| crystal | symmetry | system | theory | remark | theoretical bandgap [eV] | observed |
|---|---|---|---|---|---|---|
| (11-20) Pb₃MgS₂Se₂ surface | R3m | 4.1 Å slab | HISS+SOC | - | 2.75 | - |
| Rb₄OBr₂ | I4/mmm | - | HSE06 | - | 1.73 | - |
| ordered In₀.₇₅Ga₀.₂₅As₀.₅Sb₀.₂₅P₀.₂₅ | C2 | - | HSE06 | - | 0.62 | - |
| (001) Zr₂YN₃ surface | I4/mmm | 13.9 Å slab | PBEsol | - | 0.00 | - |
| Sb₃Se₄ | C2/m | atomically thin sheet, thickness of 2 layers | LDA | - | 0.00 | - |
| AlRu₄ | I4/m | - | HSE06 | - | 0.00 | - |
| K2CdSnS4 | I-42m | (001) surface, 16.8 Å film | HSE06 | - | 1.06 | bulk K2CdSnS4 (monoclinic): band gap = 2.2 eV |
| BiSF | P63mc | (11-20) surface, 6.0 Å film | HSE06 | - | 3.28 | - |
| LaFeO3 | R-3c | - | HSE06 | doubtful | 1.12 | - |
| PdY₅Te₄ | - | (110)-oriented slab, ~13 Å thick, indexed on the ordered crystal's axes, outermost Te replaced by S | HSE06 | - | 0.00 | - |
| (010) ordered Hf₀.₅Zr₁.₅N surface | Amm2 | 15.2 Å slab | LDA | - | 0.00 | - |
| CsBr₂ | I4/mmm | - | sX-LDA | - | 2.96 | - |
| Pd₃Fe | R-3m | - | HSE06 | - | 0.00 | Pd3Fe (Pm-3m): band gap = 0 eV (a metal, no gap) |
| Co₂Fe₂Mn | P-1 | - | BEEF-vdW | - | 0.00 | - |
| (110) ordered Ta₀.₅Nb₀.₅W surface | P4/mmm | 11.3 Å slab | HSE06 | - | 0.00 | - |
| (110) PdMnNb₂ surface | P4/mmm | 4.1 Å slab | BLYP | - | 0.00 | - |